Within r2SCAN+D3(BJ), ordered PtSe1.2Te0.8 (space group P3m1) is found to have a mean atomic volume of 22.1 Å3/atom. Within DFT (PBEsol), Mg2La3Ag (space group P4/mmm) is found to have a bulk resistivity × MFP, basal plane of 13.91 10⁻¹⁶ Ω m², a c-axis resistivity scaling figure of merit (ρ_0λ) of 19.43 10⁻¹⁶ Ω m², an isotropic Poisson ratio (VRH) of 0.309, a longitudinal sound speed in the polycrystalline material of 3.456 km s⁻¹, a polycrystalline transverse sound velocity of 1.818 km s⁻¹ and a Debye temperature from elastic constants of 197.9 K.